DFT results

crystal	case	method	remark	result
underdense amorphous InGaZnO$_4$ of density 5.53 g/cm³	24 Ga atoms, defect-free, quenched sample 6	r2SCAN	not checked against measurements; a learned potential made the glass	mean initial-state Ga 1s binding-energy shift (of the 21 bonded to 4 O, relative to the mean of all) 0.01 eV; mean initial-state Ga 1s binding-energy shift (of the 3 bonded to 5 O, relative to the mean of all) -0.08 eV
a-In–Ga–Zn–O with cation ratio In:Ga:Zn = 1:2:1	36 Ga atoms, defect-free, quenched sample 2	r2SCAN	not checked against measurements; a learned potential made the glass	mean initial-state Ga 1s binding-energy shift (of the 24 bonded to 4 O, relative to the mean of all) 0.05 eV; mean initial-state Ga 1s binding-energy shift (of the 12 bonded to 5 O, relative to the mean of all) -0.11 eV